## cubic rhodium in Fm-3m, surface step with line direction [001] on the (110) plane, unreconstructed, one layer high, from the vicinal (320) surface with terraces 6.7 Å wide, for the Rh atom with 7 neighbours within 3.20 Å
DFT-PBEsol results
outward relaxation perpendicular to the vicinal surface relative to the bulk-terminated position: -0.12 Å
mean signed deviation of bond lengths from their bulk values: -2.2 %
centre of gravity of the occupied d states referenced to the Fermi energy: -2.41 eV

## orthorhombic Ag3Sn in Pmmn, (001) face, D0a structure, axes b < c < a, 15.6 Å slab, relaxed in the 1×1 cell, cut between atomic planes 1.75 Å apart, with Ag and Sn outermost on both sides, for the Ag atom 0.22 Å below the outermost atom
DFT-r2SCAN results
outward displacement from the ideal bulk position: -0.12 Å
lateral atomic relaxation from the bulk-truncated position: 0.00 Å
q_Bader: -0.01 e
minimum Ag-Ag distance: 2.852 Å

## InN in P63mc, (10-10) surface, wurtzite structure, 18.4 Å slab, relaxed in the 1×1 cell, cut between atomic planes 2.05 Å apart, with In and N outermost on both sides, for the N atom 1.02 Å below the outermost atom
DFT-r2SCAN results
outward displacement from the ideal bulk position: 0.00 Å
lateral atomic relaxation from the bulk-truncated position: 0.02 Å
q_Bader: -1.50 e
nearest N–In separation: 2.122 Å

## TiSi2 in P6222, (01-12) surface, C40 structure, 15.3 Å slab, relaxed in the 1×1 cell, cut between atomic planes 0.44 Å apart, with 1 Si per cell outermost on one side and 2 Si per cell on the other, on the side cut with 2 Si per cell outermost, for the Si atom 0.24 Å below the outermost atom
DFT-r2SCAN results
remark: r2SCAN probably overstates the clean faces' magnetism
outward displacement from the ideal bulk position: 0.13 Å
lateral atomic relaxation from the bulk-truncated position: 0.40 Å
q_Bader: -0.46 e
minimum Si-Si distance: 2.463 Å

## Bi2O2Se in I4/mmm, (101) surface, anti-ThCr2Si2-type structure, 18.6 Å slab, relaxed in the 1×1 cell, cut between atomic planes 1.10 Å apart, with Bi outermost on both sides, for the O atom 1.98 Å below the outermost atom
DFT-r2SCAN results
outward displacement from the ideal bulk position: 0.04 Å
lateral atomic relaxation from the bulk-truncated position: 0.17 Å
q_Bader: -1.22 e
nearest O–Bi separation: 2.171 Å

## orthorhombic Rh2Si in Pnma, (001) face, Co2Si-type structure, axes b < a < c, 22.1 Å slab, relaxed in the 1×1 cell, cut between atomic planes 0.80 Å apart, with Rh outermost on both sides, for the outermost Rh atom
DFT-r2SCAN results
remark: r2SCAN probably overstates the clean faces' magnetism
outward displacement from the ideal bulk position: -0.16 Å
lateral atomic relaxation from the bulk-truncated position: 0.14 Å
q_Bader: -0.69 e
nearest Rh–Si separation: 2.342 Å

## cubic lead selenide in Fm-3m, (111) face, 17.8 Å slab, relaxed in the 1×1 cell, cut between atomic planes 1.78 Å apart, with Se outermost on one side and Pb on the other, on the side cut with Pb outermost, for the Se atom 1.43 Å below the outermost atom
DFT-r2SCAN results
remark: may depend on the slab's thickness
outward displacement from the ideal bulk position: 0.71 Å
lateral atomic relaxation from the bulk-truncated position: 0.00 Å
q_Bader: -0.86 e
nearest Se–Pb separation: 2.897 Å

## trigonal Ni2Al3 in P-3m1, (01-12) face, D513 structure, 15.9 Å slab, relaxed in the 1×1 cell, cut between atomic planes 1.83 Å apart, with Ni and Al outermost on both sides, for the Ni atom 0.31 Å below the outermost atom
DFT-r2SCAN results
remark: the indices depend on the axes' setting, which may be turned 180° about c from the usual one
outward displacement from the ideal bulk position: -0.06 Å
lateral atomic relaxation from the bulk-truncated position: 0.00 Å
q_Bader: -2.07 e
nearest Ni–Al separation: 2.354 Å

## monoclinic hafnium oxide in P2_1/c, (010) face, baddeleyite structure, axes a < b < c, β = 100°, 15.5 Å slab, relaxed in the 1×1 cell, cut between atomic planes 0.08 Å apart, with O outermost on both sides, for the O atom 0.01 Å below the outermost atom
DFT-r2SCAN results
remark: may depend on the slab's thickness; the slab may have begun to change phase, so it may depend on the thickness
outward displacement from the ideal bulk position: 0.03 Å
lateral atomic relaxation from the bulk-truncated position: 1.08 Å
q_Bader: -1.24 e
nearest O–Hf separation: 1.978 Å

## orthorhombic hafnium disilicide in Cmcm, (100) face, C49 structure, axes c < a < b, 16.5 Å slab, relaxed in the 1×1 cell, a cut that shares one atomic plane's atoms between the two sides, with 1 Hf and 1 Si per cell outermost on one side and 1 Hf and 3 Si per cell on the other, on the side cut with 1 Hf and 3 Si per cell outermost, for the Si atom 2.49 Å below the outermost atom
DFT-r2SCAN results
remark: r2SCAN probably overstates the clean faces' magnetism
outward displacement from the ideal bulk position: 0.23 Å
lateral atomic relaxation from the bulk-truncated position: 0.10 Å
q_Bader: -0.44 e
minimum Si-Si distance: 2.362 Å
atomic moment μat: 0.00 μ_B

## hexagonal cobalt in P6_3/mmc, step running along [1-210] that results from misorientation towards (10-10) on the (10-11) surface, unreconstructed, terrace ending in a close pair of planes, one layer high, from the vicinal (40-43) surface with terraces 17.0 Å wide, lowest-energy edge termination in PBEsol, whose least coordinated atom is Co with 8 neighbours, mean over the Co atoms with 9 neighbours within 2.92 Å
DFT-PBEsol results
outward relaxation perpendicular to the vicinal surface relative to the bulk-terminated position: -0.01 Å
mean signed deviation of bond lengths from their bulk values: -0.4 %
centre of gravity of the occupied d states referenced to the Fermi energy: -2.02 eV
atomic moment μat: 1.71 μ_B